According to v2-sregTM, CVMo (P-3m1) (4 + 4 superlattice) has a mean density of states in a window of roughly ±0.4 eV centred on EF of 0.547 states/eV per atom.